DFT results

formula & space group & system & measured & method & result \\
\hline
Co2GaTi & Fm-3m & titanium-site zirconium (Zr_{Ti}), 1 of 8 replaced & - & DFT (PBEsol) & lattice parameter a 5.783 Å; ⟨dNN⟩ (dopant site, 8-fold coordination) 2.562 Å; change in cell volume per atom 1.582 % \\
Sb4Ta5 & I4/m & - & a = 10.248, c = 3.546 Å (Ti5Te4 type) & DFT (r2SCAN) & lattice parameter a 10.31 Å; unit cell dimension c 3.567 Å \\
Ti4NbCN4 & R3m & - & - & DFT (r2SCAN) & lattice parameter a 3.025 Å; unit cell dimension c 37.32 Å \\
ordered Hg0.25Zn0.75S & Pm & sulfur-site selenium (Se_{S}) (site 3 of 4), 1 of 16 replaced & - & DFT (r2SCAN) & lattice parameter a 6.431 Å; b-axis lattice constant 3.888 Å; unit cell dimension c 6.793 Å; ⟨dNN⟩ (dopant site, 4-fold coordination) 2.462 Å; change in cell volume per atom 0.921 % \\
GaNZr3 & Cmcm & nitrogen-site hydrogen (H_{N}), 1 of 6 replaced & - & DFT (r2SCAN) & lattice parameter a 3.445 Å; b-axis lattice constant 11.33 Å; unit cell dimension c 8.816 Å; ⟨dNN⟩ (dopant site, 6-fold coordination) 2.368 Å; change in cell volume per atom 0.300 % \\
wurtzite MgSe & P6_3mc & magnesium-site iridium (Ir_{Mg}), 1 of 36 replaced & - & DFT (r2SCAN) & lattice parameter a 4.218 Å; unit cell dimension c 6.814 Å; ⟨dNN⟩ (dopant site, 4-fold coordination) 2.521 Å; change in cell volume per atom -0.212 % \\
InPd & Pm-3m & indium-site scandium (Sc_{In}), 1 of 16 replaced & - & DFT (r2SCAN) & lattice parameter a 3.267 Å; ⟨dNN⟩ (dopant site, 8-fold coordination) 2.813 Å; change in cell volume per atom 0.102 % \\
Ca3MnN4 & Pmn2_1 & calcium-site sodium (Na_{Ca}) (site 1 of 2), 1 of 12 replaced & - & DFT (r2SCAN) & lattice parameter a 7.592 Å; b-axis lattice constant 6.300 Å; unit cell dimension c 5.145 Å; ⟨dNN⟩ (dopant site, 5-fold coordination) 2.577 Å; change in cell volume per atom -0.385 % \\
TiRhCuAl & F-43m & Si substituting for Al, 1 in 8 & - & DFT (r2SCAN) & lattice parameter a 6.036 Å; ⟨dNN⟩ (dopant site, 8-fold coordination) 2.584 Å; change in cell volume per atom -0.521 % \\
Rh2ScSi2 & I4/mmm & rhodium-site platinum (Pt_{Rh}), 1 of 10 replaced & - & DFT (r2SCAN) & lattice parameter a 3.967 Å; unit cell dimension c 9.821 Å; ⟨dNN⟩ (dopant site, 4-fold coordination) 2.413 Å; change in cell volume per atom 0.269 % \\
RuCo2Ni3Al6 & I4mm & - & - & DFT (r2SCAN) & lattice parameter a 4.045 Å; unit cell dimension c 17.57 Å \\
BaGa4Pd3 & P4/mmm & - & - & DFT (r2SCAN) & lattice parameter a 4.391 Å; unit cell dimension c 8.290 Å \\
AlInZnZr & Pmmm & indium-site magnesium (Mg_{In}), 1 of 8 replaced & - & DFT (r2SCAN) & lattice parameter a 4.127 Å; b-axis lattice constant 4.165 Å; unit cell dimension c 4.258 Å; ⟨dNN⟩ (dopant site, 12-fold coordination) 2.928 Å; change in cell volume per atom -0.212 % \\
In4NPAs2 & Pm & Zn substituting for In (site 1 of 4), 1 in 16 & - & DFT (r2SCAN) & lattice parameter a 6.670 Å; b-axis lattice constant 4.000 Å; unit cell dimension c 7.083 Å; d_avg (doped site to nearest atom) 1.998 Å; change in cell volume per atom -1.866 % \\
CdO8Sc4Zn & F-43m & - & - & hybrid DFT (HSE06) & lattice parameter a 8.869 Å \\
CdK2S4Sn & I-42m & - & CdK2S4Sn (monoclinic): density 3.209 g/cm³ (calculated from lattice parameters, X-ray) & hybrid DFT (HSE06) & lattice parameter a 7.871 Å; unit cell dimension c 6.780 Å; crystallographic density Dx 3.460 g/cm^3; mean nearest-neighbour (NN) spacing 2.661 Å; minimum atomic pair distance r_min 2.409 Å \\